DFT results

amorphous Te-Si-Ge (20 at.% Si and 16 at.% Ge, balance Te) by r²SCAN with HSE06's shift (remark: a learned potential made the glass; this method failed a lab check: Tauc gap, between like materials) => calculated Tauc gap energy ET 0.792 eV
amorphous silicon boron magnesium oxide (Si0.65B0.2Mg0.15O1.75) by r²SCAN with HSE06's shift (remark: a learned potential made the glass) => calculated Tauc gap energy ET 7.09 eV, RI at 633 nm 1.488
amorphous Al65Ti19La16 oxide by r²SCAN with HSE06's shift (remark: a learned potential made the glass) => calculated Tauc gap energy ET 4.69 eV, RI at 633 nm 1.857
amorphous Sb-S-Ge (32 at.% S and 29 at.% Ge, balance Sb) by r²SCAN with HSE06's shift (remark: a learned potential made the glass; this method failed a lab check: Tauc gap, between like materials) => calculated Tauc gap energy ET 0.404 eV
amorphous Hf-Al-O (cation ratio Hf:Al = 79:21) by r²SCAN with HSE06's shift (remark: a learned potential made the glass) => calculated Tauc gap energy ET 5.57 eV, RI at 633 nm 2.021
amorphous SiAlON (18.9 at.% Si, 18.1 at.% Al, 59.2 at.% O and 3.8 at.% N) by r²SCAN with HSE06's shift (remark: a learned potential made the glass) => calculated Tauc gap energy ET 6.00 eV, RI at 633 nm 1.577
amorphous silicon titanium aluminum oxide (Si0.7Ti0.21Al0.09O1.955) by r²SCAN with HSE06's shift (remark: a learned potential made the glass) => calculated Tauc gap energy ET 4.68 eV, RI at 633 nm 1.599
amorphous tantalum lanthanum silicon titanium oxide (Ta0.53La0.21Si0.18Ti0.08O2.16) by r²SCAN with HSE06's shift (remark: a learned potential made the glass) => calculated Tauc gap energy ET 4.64 eV, RI at 633 nm 1.989